Simulation summary

1. tetragonal As4La2NbRh3 (P-4m2): r2SCAN Rh 4d orbital occupancy per atom 8.3, occupied Rh 4d band center relative to the Fermi level -2.76 eV, As 4s orbital occupancy per atom 1.5, occupied As 4s band center relative to the Fermi level -11.77 eV, As 4p orbital occupancy per atom 3.4, occupied As 4p band center relative to the Fermi level -4.07 eV
2. trigonal HfMn9Zr2 (P3m1): r2SCAN Hf 5d orbital occupancy per atom 3.3, occupied Hf 5d band center relative to the Fermi level -1.92 eV, Zr 4d orbital occupancy per atom 3.3, occupied Zr 4d band center relative to the Fermi level -1.88 eV, Mn 3d orbital occupancy per atom 5.6, occupied Mn 3d band center relative to the Fermi level -2.96 eV
3. monoclinic At6KRb5 (C2/m): r2SCAN+rVV10 Rb 4p orbital occupancy per atom 6.0, band center ε_4p − E_VBM of occupied Rb states -9.81 eV, K 3p orbital occupancy per atom 6.0, band center ε_3p − E_VBM of occupied K states -12.66 eV, At 6p orbital occupancy per atom 5.7, band center ε_6p − E_VBM of occupied At states -0.52 eV
4. orthorhombic Pd8PtSb2 (Immm): r2SCAN Pd 4d orbital occupancy per atom 9.4, occupied Pd 4d band center relative to the Fermi level -2.89 eV, Pt 5d orbital occupancy per atom 9.1, occupied Pt 5d band center relative to the Fermi level -2.54 eV, Sb 5s orbital occupancy per atom 1.5, occupied Sb 5s band center relative to the Fermi level -10.47 eV
5. tetragonal Ba5I4Tl (I4/m): r2SCAN+rVV10 I 5p orbital occupancy per atom 5.7, occupied I 5p band center relative to the Fermi level -5.40 eV
6. RbLiOsBr6 (P312): r2SCAN+rVV10 Rb 4p orbital occupancy per atom 6.0, band center ε_4p − E_VBM of occupied Rb states -10.55 eV, Os 5d orbital occupancy per atom 6.3, band center ε_5d − E_VBM of occupied Os states -3.26 eV, Br 4p orbital occupancy per atom 5.4, band center ε_4p − E_VBM of occupied Br states -2.72 eV
7. spinel CdSe4Yb2: r2SCAN+rVV10 Yb 5d orbital occupancy per atom 1.9, Yb 4f orbital occupancy per atom 13.3, occupied Yb 4f band center relative to the Fermi level -1.41 eV, Cd 4d orbital occupancy per atom 10, occupied Cd 4d band center relative to the Fermi level -7.86 eV, Se 4p orbital occupancy per atom 4.7
8. C20H14F4I2N4O2 (P-1): r2SCAN+rVV10 N 2p orbital occupancy per atom 3.6, band center ε_2p − E_VBM of occupied N states -4.52 eV, I 5p orbital occupancy per atom 4.8, band center ε_5p − E_VBM of occupied I states -1.63 eV, F 2p orbital occupancy per atom 5.2, band center ε_2p − E_VBM of occupied F states -6.28 eV